formula  space group  theory  result
Co3WN5  P63mc, No. 186  r2SCAN  crystal density 8.72 g/cm³; ΔE vs. competing phases 95 meV atom⁻¹; cohesive energy 5.19 eV/atom; D(EF) 0.37 per eV per atom
Li6Ba3Fe3Al3As8P  Pmmn, No. 59  r2SCAN  crystal density 4.55 g/cm³; ΔE vs. competing phases 13 meV atom⁻¹; cohesive energy 3.63 eV/atom; D(EF) 0.02 per eV per atom
Zn4SnO5  Pca21  r2SCAN+rVV10  crystal density 5.74 g/cm³; ΔE vs. competing phases 15 meV atom⁻¹; cohesive energy 4.05 eV/atom
La12Cu5AlSi3S28  P3  rev-vdW-DF2  crystal density 4.63 g/cm³; ΔE vs. competing phases 26 meV atom⁻¹
LiCuMnSe2  P3m1  r2SCAN  crystal density 4.96 g/cm³; ΔE vs. competing phases 20 meV atom⁻¹; cohesive energy 3.58 eV/atom
CaHf5Pd  I4/mmm, No. 139  r2SCAN  crystal density 10.27 g/cm³; ΔE vs. competing phases 57 meV atom⁻¹; cohesive energy 5.60 eV/atom; D(EF) 1.07 per eV per atom
WBe2C2  P63/mmc, No. 194  r2SCAN  crystal density 9.26 g/cm³; ΔE vs. competing phases 11 meV atom⁻¹; cohesive energy 6.39 eV/atom; D(EF) 0.06 per eV per atom
YSn2TaN4  C2/m, No. 12  r2SCAN+rVV10  crystal density 6.94 g/cm³; ΔE vs. competing phases 194 meV atom⁻¹; cohesive energy 5.64 eV/atom
CuRh(SO4)2  C2/m, No. 12  r2SCAN  crystal density 4.31 g/cm³; ΔE vs. competing phases 40 meV atom⁻¹; cohesive energy 4.30 eV/atom; D(EF) 0.09 per eV per atom
TaCo3CuAs4  Pm, No. 6  r2SCAN+rVV10  crystal density 9.57 g/cm³; ΔE vs. competing phases 61 meV atom⁻¹; cohesive energy 4.66 eV/atom; D(EF) 0.34 per eV per atom
Mg3Fe2H14  P-4, No. 81  r2SCAN  crystal density 2.48 g/cm³; ΔE vs. competing phases 65 meV atom⁻¹; cohesive energy 2.64 eV/atom
Sn2V3S6  R-3, No. 148  r2SCAN  crystal density 4.36 g/cm³; ΔE vs. competing phases 181 meV atom⁻¹; cohesive energy 4.30 eV/atom